First-principles data

- Cu self-adatom on Cu(110): r2SCAN+rVV10 (remark: this method missed its lab check on barriers) hopping diffusion barrier in the easiest direction 0.313 eV, hopping diffusion barrier in the second easiest direction 1.347 eV, barrier for exchange with a surface atom 0.377 eV
- isolated Cu adatom on Mo(110) with 25% Au in the top layer: r2SCAN+rVV10 (remark: not checked against measurements; the added element's arrangement is assumed) hopping diffusion barrier in the easiest direction 0.567 eV, barrier for exchange with a surface atom 0.497 eV
- isolated Mo adatom on Ru(0001) with 25% Ir in the top layer: RPBE (remark: not checked against measurements; the added element's arrangement is assumed) hopping diffusion barrier in the easiest direction 0.614 eV
- isolated Cu adatom on W(110) with 25% Zr in the top layer: PBEsol (remark: not checked against measurements; the added element's arrangement is assumed) hopping diffusion barrier in the easiest direction 0.772 eV
- isolated Cu adatom on Co(0001) with 25% Cr in the top layer: r2SCAN+rVV10 (remark: not checked against measurements; the added element's arrangement is assumed) hopping diffusion barrier in the easiest direction 0.482 eV
- single ruthenium adatom on the (111) surface of TiN with a full monolayer of fluorine where the next nitrogen layer would be: rev-vdW-DF2 (remark: the same calculation in r2SCAN+rVV10 missed its lab check on barriers; an idealized termination) hopping diffusion barrier in the easiest direction 1.093 eV